DFT results

formula; symmetry; case; method; remark; result
Ga₂OSc₆; Fm-3m, #225; -; GGA-PBEsol; -; "shear modulus G 50 GPa; modulus of elasticity 126 GPa"
AsCu₇F₄O₈; Fdd2, #43; -; r²SCAN; the magnetic order is undecided; "maximum local moment m_max 0.91 Bohr magnetons; magnetization 0.00 T; E(lowest non-FM order) − E(FM) -40 meV per magnetic atom"
Ag2MgSnS4; P-42m; (001) surface; r²SCAN; may be polar; surface energy σ 1.10 J/m²
Mn2ZnAl; P4/mmm; -; r2SCAN, by a search for non-collinear orders; -; net magnetic moment (non-collinear calculation) 0.00 μB per formula unit
Co₃CrSi₄Sm₂; P-4m2, #115; -; r²SCAN; -; "volumetric mass density 6.87 g/cm³; energy relative to the most stable decomposition products 29 meV/atom; DOS at E_F 0.47 per eV per atom"
Sc2Sn3N4; P3m1; -; r2SCAN+rVV10; -; "volumetric mass density 6.15 g/cm³; energy relative to the most stable decomposition products 105 meV/atom; atomization energy per atom 5.13 eV atom⁻¹; DOS at E_F 0.11 per eV per atom"
Al₂Ge₂K₃Mn₅O₁₈; P1, #1; -; r2SCAN+rVV10; -; "shear modulus G 38 GPa; modulus of elasticity 98 GPa"
GeSn₆; R-3, #148; -; r²SCAN; -; net magnetic moment μ 0.00 μ_B/atom